Compound, Symmetry, System, Method, Remark, e-ph resistivity at room temperature (I ∥ ab) [uOhm cm], Phonon resistivity ρ_ph parallel to c at room temperature [uOhm cm], e-ph coupling constant, Electron mean free path λ (300 K) [nm], measured
Hf3ZrMo2N6, #187, -, DFT-PBEsol, doubtful, 153.9, 151.6, 1.309, 1.379, -
WMoPt2, #123, -, DFT (r2SCAN), -, 29.38, 21.52, 0.563, 5.225, -
ZrCuIn5, #123, -, DFT (r2SCAN), -, 39.51, 61.94, 0.870, 4.053, -
rocksalt ZrN, #225, -1.2% uniaxial strain along [001], DFT (r2SCAN), -, 14.70, 12.64, 0.830, 4.915, "unstrained ZrN (Fm-3m): electron–phonon coupling constant = 0.67; unstrained ZrN (cubic, Fm-3m): resistivity = 20 μΩ cm (293 K)"
LaNiSi2, #160, -, DFT-PBEsol, -, 34.98, 54.94, 0.424, 4.681, -
AuPd2In, #139, -, DFT (r2SCAN), -, 5.600, 2.832, 0.160, 29.23, -
Ir2RhCu, I-4m2, -, DFT (r2SCAN), -, 9.557, 31.93, 0.384, 5.972, -
BaPt2In2, #139, -, DFT (r2SCAN), -, 16.87, 26.50, 0.477, 7.065, -
HfNbCGa, #186, on the lattice of HfNbCSn, DFT (r2SCAN), -, 36.13, 34.08, 0.343, 6.973, -
TiRh2Cu, #123, -, DFT (r2SCAN), -, 28.36, 48.48, 0.474, 3.923, -
Hf2TiC3, #139, on the lattice of Hf2ZrC3, DFT (r2SCAN), -, 36.18, 32.36, 0.369, 9.587, -
LaRuGe3, I4mm, -, DFT (r2SCAN), -, 34.52, 19.99, 0.374, 7.203, -
LaCo2BGe, #107, -, DFT (r2SCAN), -, 53.40, 20.20, 0.333, 5.051, -
Ni3InSnSe2, R-3m, -, DFT (r2SCAN), -, 25.70, 66.55, 0.371, 5.542, -
NbAuAl, P-6m2, -, DFT (r2SCAN), -, 63.60, 90.81, 0.564, 2.716, -
Rh3Pt, #139, -, DFT (r2SCAN), -, 6.136, 6.839, 0.422, 6.496, -